Computed values

compound, space group, method, result
monoclinic Ba8PtP2, C2/m, r²SCAN, avg. Bader vol. (Ba) 47.5 Å^3; avg. Bader vol. (Pt) 48.3 Å^3; avg. Bader vol. (P) 45.3 Å^3
orthorhombic Y2Ge5, Pmmn, r²SCAN, avg. Bader vol. (Y) 15.6 Å^3; avg. Bader vol. (Ge) 23.2 Å^3
trigonal AgIn(BF4)2, P-3, r²SCAN, avg. Bader vol. (Ag) 21.0 Å^3; avg. Bader vol. (In) 28.4 Å^3; avg. Bader vol. (B) 1.0 Å^3; avg. Bader vol. (F) 15.6 Å^3
tetragonal LaPt2Al4Si, P4/nmm, r²SCAN, avg. Bader vol. (La) 21.1 Å^3; avg. Bader vol. (Pt) 35.3 Å^3; avg. Bader vol. (Al) 7.6 Å^3; avg. Bader vol. (Si) 26.5 Å^3
tetragonal BaPd2Sb2, I4/mmm, r2SCAN+rVV10, avg. Bader vol. (Ba) 25.9 Å^3; avg. Bader vol. (Pd) 22.4 Å^3; avg. Bader vol. (Sb) 25.6 Å^3
orthorhombic NaCd2F5, Cmcm, r²SCAN, avg. Bader vol. (Na) 8.4 Å^3; avg. Bader vol. (Cd) 15.3 Å^3; avg. Bader vol. (F) 16.4 Å^3
tetragonal Zr3NbRh2, P4/mmm, r²SCAN, avg. Bader vol. (Zr) 14.8 Å^3; avg. Bader vol. (Nb) 22.1 Å^3; avg. Bader vol. (Rh) 22.3 Å^3
orthorhombic CaBi2O(PO4)2, Pnma, r²SCAN, avg. Bader vol. (Ca) 12.9 Å^3; avg. Bader vol. (Bi) 18.8 Å^3; avg. Bader vol. (P) 2.8 Å^3; avg. Bader vol. (O) 15.7 Å^3
orthorhombic RhPdPt, Pmmn, r²SCAN, avg. Bader vol. (Rh) 13.7 Å^3; avg. Bader vol. (Pd) 14.1 Å^3; avg. Bader vol. (Pt) 16.0 Å^3
tetragonal Ta8Rh, I4/mmm, r²SCAN, avg. Bader vol. (Ta) 17.1 Å^3; avg. Bader vol. (Rh) 19.9 Å^3
Ti4CuAuN2, P-6m2, r²SCAN, avg. Bader vol. (Ti) 9.6 Å^3; avg. Bader vol. (Cu) 19.4 Å^3; avg. Bader vol. (Au) 22.8 Å^3; avg. Bader vol. (N) 11.2 Å^3
RePO3Cl6, P21/c, r2SCAN+rVV10, avg. Bader vol. (Re) 10.4 Å^3; avg. Bader vol. (P) 4.9 Å^3; avg. Bader vol. (O) 16.3 Å^3; avg. Bader vol. (Cl) 30.4 Å^3